Computed values

r²SCANh predicts that bromine incorporated on the tellurium sublattice in Ag2CdSiS3Te (Cm, #8) (site fraction 1/4) has a calculated widest DOS gap near the Fermi level EF of 1.088 eV and a calculated energy of the lowest unoccupied state relative to the highest occupied state of 0.000 eV.

DFT (PBEsol) predicts that β-KP2SbSe6 has a calculated widest DOS gap near the Fermi level EF of 1.716 eV and a calculated energy of the lowest unoccupied state relative to the highest occupied state of 1.716 eV.